DFT results

HSE gives Li2TeF6 (P-31m) (P-31m order with 33% unlike pairs) an energy per atom referenced to the P-31m-ordered phase with 67% unlike pairs of 511.2 meV/atom.

GGA-PBEsol predicts that trigonal TiSn2O6 (P312, trigonal) (remark: doubtful: a label or description may not fit the structure that was computed) has an energy per atom referenced to the P-31m-ordered phase with 67% unlike pairs of -45.52 meV/atom.

GGA-PBEsol predicts that trigonal Li2WF6 (P-31c, trigonal) has an energy per atom referenced to the P-31m-ordered phase with 67% unlike pairs of 38.22 meV/atom.

MACE-MPA-0 (machine-learned potential) predicts that trigonal Mn2GeBr6 (P-31m, trigonal) (ordered P-31m structure with 33% unlike-atom pairs) (remark: doubtful: it includes the strain energy of another functional's geometry) has an energy per atom referenced to the P-31m-ordered phase with 67% unlike pairs of 2.007 meV/atom.

MACE-MPA-0 (machine-learned potential) gives trigonal Ba3La6CoCu2 (P-31m, trigonal) (ordered P-31m structure with 33% unlike-atom pairs) an energy per atom referenced to the P-31m-ordered phase with 67% unlike pairs of 3.924 meV/atom.

r²SCAN predicts that trigonal FeSb2O6 (P-31c, trigonal) (remark: doubtful) has an energy per atom referenced to the P-31m-ordered phase with 67% unlike pairs of -7.328 meV/atom.